Computed values

- FrTi₃F₉ (#12): r2SCAN+U electron occupation of the 3d subshell per titanium atom 2.1, centre of gravity of the occupied Ti 3d states with respect to the Fermi energy -3.82 eV, electron occupation of the 2p subshell per fluorine atom 5.6, centre of gravity of the occupied F 2p states with respect to the Fermi energy -7.40 eV
- Bi2CrS4 (C2/m): r2SCAN electron occupation of the 6s subshell per bismuth atom 1.9, centre of gravity of the occupied Bi 6s states with respect to the Fermi energy -11.60 eV, electron occupation of the 6p subshell per bismuth atom 2.2, electron occupation of the 3d subshell per chromium atom 4.7, centre of gravity of the occupied Cr 3d states with respect to the Fermi energy -2.40 eV, electron occupation of the 3p subshell per sulfur atom 4.7
- La₄Rh₂Au₅ (#10): r2SCAN electron occupation of the 5d subshell per gold atom 9.6, centre of gravity of the occupied Au 5d states with respect to the Fermi energy -4.75 eV
- KLu(CO3)2 (C2/c): r2SCAN electron occupation of the 3p subshell per potassium atom 6.0, occupied K 3p band center relative to the valence band maximum -11.42 eV, electron occupation of the 5d subshell per lutetium atom 1.2, occupied Lu 5d band center relative to the valence band maximum -4.28 eV, electron occupation of the 4f subshell per lutetium atom 14, occupied Lu 4f band center relative to the valence band maximum -2.24 eV
- CuSeO4 (P21/m): r2SCAN electron occupation of the 3d subshell per copper atom 9.2, occupied Cu 3d band center relative to the valence band maximum -2.11 eV, electron occupation of the 4p subshell per selenium atom 1.4, occupied Se 4p band center relative to the valence band maximum -6.55 eV, electron occupation of the 2p subshell per oxygen atom 4.9, occupied O 2p band center relative to the valence band maximum -3.56 eV
- HoFe5P3 (Pnma): r2SCAN electron occupation of the 5d subshell per holmium atom 2.6, electron occupation of the 3d subshell per iron atom 6.8, centre of gravity of the occupied Fe 3d states with respect to the Fermi energy -3.03 eV, electron occupation of the 3p subshell per phosphorus atom 3.9, centre of gravity of the occupied P 3p states with respect to the Fermi energy -5.17 eV
- Cs₆TeBr₄ (#63): r2SCAN+rVV10 electron occupation of the 5p subshell per cesium atom 6.0, occupied Cs 5p band center relative to the valence band maximum -8.82 eV, electron occupation of the 5s subshell per tellurium atom 1.9, occupied Te 5s band center relative to the valence band maximum -8.80 eV, electron occupation of the 5p subshell per tellurium atom 5.4, occupied Te 5p band center relative to the valence band maximum -0.32 eV
- CaCu₃O₄ (#65): r2SCAN+U electron occupation of the 3d subshell per copper atom 9.2, occupied Cu 3d band center relative to the valence band maximum -3.98 eV, electron occupation of the 2p subshell per oxygen atom 5.2, occupied O 2p band center relative to the valence band maximum -3.14 eV